DFT results

trigonal Rh₂Ni (space group P-3m1, No. 164), (10-10) surface plane, thickness t = 9.1 Å
functional: r²SCAN
D(E) averaged from about 0.2 eV below to about 0.2 eV above EF: 1.286 states/eV per atom
spin polarization around the Fermi energy: -16.59 %
largest local magnetic moment (spin contribution): 0.950 μ_B

orthorhombic LaRh₂Zn₅ (space group Immm, No. 71)
functional: r²SCAN
a-axis lattice constant: 4.013 Å
length of lattice vector b: 7.475 Å
c-axis lattice parameter: 9.278 Å
mass per unit volume: 8.014 g cm⁻³
mean nearest-neighbour (NN) spacing: 2.550 Å
minimum interatomic distance: 2.456 Å

monoclinic Cd₃S₂Se (space group Cc, No. 9), (010) surface plane, thickness t = 10.9 Å
functional: HSE
mean nearest-neighbour (NN) spacing: 2.514 Å
separation of the film's two opposite outermost atomic planes: 9.215 Å
minimum interatomic distance: 2.422 Å

Pt2Cu3Al4 (space group P2/m), Co substituting for Cu (next to 5 Al, 2 Cu and 3 Pt), 1 in 12
functional: HSE
substitution energy E_sub: 0.28 eV

hexagonal V₄AlC₂P (space group P-6m2, No. 187), (11-20) surface plane, thickness t = 7.4 Å
functional: OFR2
remark: doubtful: it includes the strain energy of another functional's geometry
γ_surf: 2.81 J/m²

rhombohedral LiLuS₂ (space group R-3m, No. 166), neutral Li vacancy, 28-atom supercell, referenced to the pure elements
functional: HSE
remark: doubtful: it includes the strain energy of another functional's geometry
formation energy: 4.07 eV

tetragonal CaFeSn₃ (space group I4mm, No. 107)
functional: MACE-MPA-0 (machine-learned potential)
single-crystal elastic constant C11: 93.90 GPa
single-crystal elastic constant C12: 21.94 GPa
single-crystal elastic constant C13: 42.93 GPa
single-crystal elastic constant C33: 82.15 GPa
single-crystal elastic constant C44: -0.49 GPa

trigonal SrSnTeO₆ (space group P312, No. 149), Nb at the Sn position, 1 of 6 replaced
functional: PET-OMat-S (machine-learned potential)
substitution energy E_sub: -2.94 eV